DFT results

Within r2SCAN, orthorhombic Co2Ni [Cmcm] is found to have an enthalpy of formation of -0.02 eV/atom.
Within r2SCAN, monoclinic Fe2Pd4SeS3 [Cm] is found to have an enthalpy of formation of -0.30 eV/atom.
Within r2SCAN+rVV10, orthorhombic Rh2SbTe6 [Pbca] is found to have an enthalpy of formation of -0.25 eV/atom.
tetragonal Lu2HgSiO6 [P42/nnm] was studied in r2SCAN+rVV10, where its enthalpy of formation equals -2.73 eV/atom.
orthorhombic MoNi4P [Cmcm] was studied in r2SCAN, where its enthalpy of formation equals -0.24 eV/atom.
Within r2SCAN, FeSi3 [Pm-3m] is found to have an enthalpy of formation of -0.06 eV/atom.
Cr2SnO5 [P21/c] was studied in r2SCAN+U+rVV10, where its enthalpy of formation equals -2.22 eV/atom.
Within r2SCAN, tetragonal Co2Pd3 [I4/mmm] is found to have an enthalpy of formation of 0.01 eV/atom.
Within r2SCAN, rhombohedral LiBa4LaIr2O12 [R-3m] is found to have an enthalpy of formation of -2.33 eV/atom.
GeSeS [P21/c] was studied in r2SCAN+rVV10, where its enthalpy of formation equals -0.34 eV/atom.
Within r2SCAN+rVV10, rhombohedral Zn3Bi [R-3m] is found to have an enthalpy of formation of 0.15 eV/atom.
Within r2SCAN, hexagonal Ba3YInSb4 [P63/mmc] is found to have an enthalpy of formation of -0.90 eV/atom.
tetragonal Pd2S [P-4m2] (spin-restricted) was studied in r2SCAN+rVV10, where its enthalpy of formation equals -0.16 eV/atom.
monoclinic GeMo2O7 [P2/c] was studied in r2SCAN+rVV10, where its enthalpy of formation equals -1.93 eV/atom.
monoclinic ZrTi2O5 [C2/m] was studied in r2SCAN+U, where its enthalpy of formation equals -3.29 eV/atom.
triclinic Sn2NbSiS6 [P1] was studied in r2SCAN+rVV10, where its enthalpy of formation equals -0.77 eV/atom.